With r²SCAN, we obtain for Rb2LiLa(BO3)2 (P21/c) a bulk modulus of 57 GPa.